Computed values

Formula; Space group; Method; E_f [eV atom⁻¹]
Os2MnZr3; P4/mmm, tetragonal; r²SCAN; -0.41
NiHoGe3; Cmmm, orthorhombic; r²SCAN; -0.60
NaIrO3; R-3; r²SCAN+rVV10; -1.19
Mn4KP3; P4/mmm, tetragonal; r²SCAN; -0.64
RePdCl6; P-1, triclinic; r²SCAN+rVV10; -0.78
V2SiO6; Fdd2, orthorhombic; r²SCAN+U; -2.58
NiCuTl2F6; P4/mmm, tetragonal; r²SCAN; -2.00
SiBO3Cl; R3, rhombohedral; optB86b-vdW; -2.37